DFT results

Be2Zn2TeSe3 [Pm] | PBEsol | electron band mass 0.18 m0
InGaSSe [No. 156], sheet, 1-layer-thick film | r2SCAN+D3(BJ) | electron band mass 0.21 m0
SnZnS2 [Cm] | rev-vdW-DF2 | electron band mass 0.32 m0
InAl3Sb3As [No. 1] | PBEsol (remark: doubtful) | electron band mass 0.08 m0
Zn3Se2Te [No. 119] | PBEsol | electron band mass 0.09 m0
CsKH2Br4 [No. 97] | SCAN | electron band mass 0.37 m0
Na2ZnTiSSe3 [No. 8] | HSE06 (remark: doubtful) | electron band mass 0.81 m0
MgCN2 [No. 166] | HSE06 | electron band mass 0.86 m0